Q: What does r²SCAN give for monoclinic YNbO4 (yttrium orthoniobate) (No. 13)?
A: The lattice parameter a is 5.107 Å, the b is 5.431 Å and the unit-cell parameter c is 5.312 Å.

Q: What does r²SCAN give for cubic CrSbSe (No. 198)?
A: The lattice parameter a is 6.403 Å.